Ti at the Σ11 (113)[1-10] symmetric tilt grain boundary in bcc Mo, one solute atom per 0.99 nm²
functional: RPBE
remark: only its sign in r2SCAN was checked against measurements
Rice-Wang ΔW_sep per solute, most favorable free-surface site on either side of the fracture (< 0 embrittling): 0.24 eV

F at the (10-12)[1-210] symmetric tilt grain boundary of hcp Ru, one solute atom per 0.69 nm²
functional: RPBE
remark: only its sign in r2SCAN was checked against measurements
Rice-Wang change in work of separation per solute atom, solute left in its as-cleaved position (negative if embrittling): -3.05 eV

W substituting for Al at the Σ5 (310)[001] symmetric tilt grain boundary in IrAl with the CsCl structure, one solute atom per 0.85 nm²
functional: GGA-PBEsol
remark: not checked against measurements
Rice-Wang change in work of separation per solute atom, solute left in its as-cleaved position (negative if embrittling): 1.27 eV

cobalt at the coincidence-lattice interface between the (001) faces of Mo and TiN, one solute atom per 0.79 nm², matched at 8:9 surface cells, rotated by 45°, TiN strained by -0.7% and -0.7%
functional: r²SCAN
remark: this method missed its lab check; an idealized interface, with no sites tried inside the TiN
Rice-Wang change in work of separation per solute atom, solute on the Mo fracture surface (negative if embrittling): 1.11 eV
change in the Griffith work of interfacial separation due to the solute (solute on the Mo fracture surface): 0.22 J/m^2

Mo substituting for Al at the Σ5 (310)[001] symmetric tilt grain boundary in RhAl with the CsCl structure, one solute atom per 0.84 nm²
functional: r²SCAN
remark: not checked against measurements
Rice-Wang ΔW_sep per solute, most favorable free-surface site on either side of the fracture (< 0 embrittling): 0.42 eV
change in ideal work of separation per area, solute in its most stable free-surface site on either side: 0.08 J/m^2
fracture-surface segregation energy, lowest over the sites of both surfaces, relative to substitutional solute in bulk RhAl (negative = attractive): -0.87 eV

Ni-site Si at the coincidence interface of NiAl(110) on O-terminated α-quartz SiO2(0001), one solute atom per 1.74 nm², matched at 15:8 surface cells, rotated by 30°, SiO2 strained by 2.9% and 0.8%
functional: GGA-PBEsol
remark: the same calculation in r2SCAN missed its lab check; an idealized interface, with no sites tried inside the SiO2; the partner has distorted; the conductor would break within itself first; the fracture surfaces are metastable; the bare oxygen-rich face may have a lower form
Rice-Wang strengthening energy per solute atom (positive = strengthening, negative = embrittling), solute remaining on the NiAl surface: -0.14 eV

Cl substituting for W at the coincidence interface of tetragonal WSi2(110) with Si-terminated 3C-SiC(111), one solute atom per 0.71 nm², matched at 4:9 surface cells, rotated by 0.2°, SiC strained by -1.7% and -2.5%
functional: GGA-PBEsol
remark: the same calculation in r2SCAN missed its lab check; an idealized interface, with no sites tried inside the SiC
Rice-Wang strengthening energy per solute atom (positive = strengthening, negative = embrittling), solute remaining on the WSi2 surface: -2.89 eV

Al at the coincidence boundary between Mo (110) and 3C-SiC (111) terminated by Si, one solute atom per 0.84 nm², matched at 6:5 surface cells, rotated by 19.5°, SiC strained by 2.3% and 0.2%
functional: r²SCAN
remark: this method missed its lab check; an idealized interface, with no sites tried inside the SiC; includes a transfer of charge that parted faces wouldn't have
Rice-Wang strengthening energy per solute atom (positive = strengthening, negative = embrittling), solute remaining on the SiC surface: -0.72 eV
segregation-induced change in W_sep per unit area (solute staying on the SiC fracture surface): -0.14 J/m^2

Mn at the Ru(0001)/TiN(111) coincidence interface with Ti-terminated TiN, one solute atom per 1.01 nm², matched at 16:13 surface cells, rotated by 13.9°, TiN strained by 0.3% and 0.3%
functional: RPBE
remark: the same calculation in r2SCAN missed its lab check; an idealized interface, with no sites tried inside the TiN; the conductor would break within itself first
Rice-Wang strengthening energy per solute atom (positive = strengthening, negative = embrittling), solute remaining on the TiN surface: 0.65 eV

Sb on the Si site at the (113) twin boundary in C54 TiSi2, one solute atom per 0.72 nm², with a the shortest axis and c the longest
functional: r²SCAN
remark: not checked against measurements; the fracture surfaces are metastable
Rice-Wang ΔW_sep per solute, most favorable free-surface site on either side of the fracture (< 0 embrittling): -1.41 eV
change in ideal work of separation per area, solute in its most stable free-surface site on either side: -0.32 J/m^2
fracture-surface segregation energy, lowest over the sites of both surfaces, relative to substitutional solute in bulk TiSi2 (negative = attractive): -2.25 eV

P substituting for Al at the coincidence interface of Al-terminated θ-CuAl2(001) with TiN(001), one solute atom per 0.72 nm², matched at 1:4 surface cells, rotated by 0°, TiN strained by 0.3% and 0.3%
functional: r²SCAN
remark: this method missed its lab check; an idealized interface, with no sites tried inside the TiN
Rice-Wang strengthening energy per solute atom (positive = strengthening, negative = embrittling), solute remaining on the TiN surface: 0.55 eV
segregation-induced change in W_sep per unit area (solute staying on the TiN fracture surface): 0.12 J/m^2

interstitial H at the Σ9 (221)[1-10] symmetric tilt grain boundary in CsCl-type NiAl, one solute atom per 0.74 nm²
functional: RPBE
remark: not checked against measurements; the cut leaves faces that lie above the crystal's plain ones
Rice-Wang ΔW_sep per solute, most favorable free-surface site on either side of the fracture (< 0 embrittling): -0.82 eV

interstitial O at the tetragonal MoSi2(110)/Ti-terminated TiN(111) interface, one solute atom per 0.71 nm², matched at 4:9 surface cells, rotated by 0.1°, TiN strained by 0.9% and 0.6%
functional: r²SCAN
remark: this method missed its lab check; an idealized interface, with no sites tried inside the TiN; the conductor would break within itself first
Rice-Wang strengthening energy per solute atom (positive = strengthening, negative = embrittling), solute remaining on the TiN surface: -2.95 eV
segregation-induced change in W_sep per unit area (solute staying on the TiN fracture surface): -0.67 J/m^2

Cl at the coincidence boundary between Cu (111) and 3C-SiC (-1-1-1) terminated by C, one solute atom per 0.72 nm², matched at 13:9 surface cells, rotated by 13.9°, SiC strained by -1.4% and -1.4%
functional: GGA-PBEsol
remark: the same calculation in r2SCAN missed its lab check; an idealized interface, with no sites tried inside the SiC
Rice-Wang change in work of separation per solute atom, solute on the Cu fracture surface (negative if embrittling): -2.83 eV

H interstitial at the (112)[1-10] symmetric tilt GB in C11b MoSi2, one solute atom per 0.82 nm²
functional: GGA-PBEsol
remark: not checked against measurements
Rice-Wang ΔW_sep per solute, most favorable free-surface site on either side of the fracture (< 0 embrittling): -0.43 eV

O at the Ru(0001)/β-Si3N4(0001) coincidence interface, one solute atom per 1.58 nm², matched at 25:3 surface cells, rotated by 30°, Si3N4 strained by 2.6% and 2.6%
functional: RPBE
remark: the same calculation in r2SCAN missed its lab check; an idealized interface, with no sites tried inside the Si3N4
Rice-Wang change in work of separation per solute atom, solute on the Ru fracture surface (negative if embrittling): -1.08 eV

gallium impurity at the CSL Σ5 (310)[001] symmetric tilt boundary in fcc copper, one solute atom per 0.81 nm²
functional: r²SCAN
remark: only its sign was checked against measurements
Rice-Wang change in work of separation per solute atom, solute left in its as-cleaved position (negative if embrittling): -0.27 eV
work of separation with solute minus that without, per area (solute not moved to another surface site after cleavage): -0.05 J/m^2

S substituting for Mo at the metastable form of the coincidence interface of tetragonal MoSi2(110) with O-terminated α-quartz SiO2(0001), one solute atom per 1.59 nm², matched at 9:7 surface cells, rotated by 19°, SiO2 strained by 4.4% and 4%
functional: r²SCAN
remark: this method missed its lab check; an idealized interface, with no sites tried inside the SiO2; the partner has distorted; the clean interface may be only metastable; the host has moments that may be an artifact; the conductor would break within itself first; the fracture surfaces are metastable; the bare oxygen-rich face may have a lower form
Rice-Wang strengthening energy per solute atom (positive = strengthening, negative = embrittling), solute remaining on the MoSi2 surface: -0.17 eV
segregation-induced change in W_sep per unit area (solute staying on the MoSi2 fracture surface): -0.02 J/m^2

Cl at the coincidence interface of Cu(111) with Ti-terminated TiN(111), one solute atom per 0.66 nm², matched at 4:3 surface cells, rotated by 30°, TiN strained by -2.4% and -2.4%
functional: r²SCAN
remark: this method missed its lab check; an idealized interface, with no sites tried inside the TiN; the conductor would break within itself first
Rice-Wang strengthening energy per solute atom (positive = strengthening, negative = embrittling), solute remaining on the TiN surface: -4.41 eV
segregation-induced change in W_sep per unit area (solute staying on the TiN fracture surface): -1.06 J/m^2

θ-CuAl2 (101)[010] STGB with interstitial B, one solute atom per 0.92 nm²
functional: r²SCAN
remark: not checked against measurements; a lower structure of the clean boundary exists
Rice-Wang ΔW_sep per solute, most favorable free-surface site on either side of the fracture (< 0 embrittling): 0.00 eV
change in ideal work of separation per area, solute in its most stable free-surface site on either side: 0.00 J/m^2
energy to transfer the solute from an interstitial site in bulk CuAl2 to its most stable site on either fracture surface: -0.40 eV

C_Si at the (110) twin boundary of MnP-type NiSi, one solute atom per 0.68 nm²
functional: RPBE
remark: not checked against measurements; the fracture surfaces are metastable
Rice-Wang change in work of separation per solute atom, solute left in its as-cleaved position (negative if embrittling): -0.53 eV

Ag substitution for Co at the Σ11 (113)[1-10] symmetric tilt GB in fluorite CoSi2, one solute atom per 0.94 nm²
functional: r²SCAN
remark: not checked against measurements; the host has moments that may be an artifact; the fracture surfaces are metastable
Rice-Wang ΔW_sep per solute, most favorable free-surface site on either side of the fracture (< 0 embrittling): -1.71 eV
change in ideal work of separation per area, solute in its most stable free-surface site on either side: -0.29 J/m^2
fracture-surface segregation energy, lowest over the sites of both surfaces, relative to substitutional solute in bulk CoSi2 (negative = attractive): -2.51 eV

Si at the Σ3 (112)[1-10] symmetric tilt grain boundary in fcc Rh, one solute atom per 0.71 nm²
functional: r²SCAN
remark: only its sign was checked against measurements
Rice-Wang change in work of separation per solute atom, solute left in its as-cleaved position (negative if embrittling): -0.33 eV
work of separation with solute minus that without, per area (solute not moved to another surface site after cleavage): -0.07 J/m^2

interstitial N at the coincidence interface of RuAl(110) with Ti-terminated TiN(111), one solute atom per 1.64 nm², matched at 13:21 surface cells, rotated by 11.3°, TiN strained by 1.7% and -1.2%
functional: GGA-PBEsol
remark: the same calculation in r2SCAN missed its lab check; an idealized interface, with no sites tried inside the TiN; the conductor would break within itself first
Rice-Wang strengthening energy per solute atom (positive = strengthening, negative = embrittling), solute remaining on the TiN surface: -0.66 eV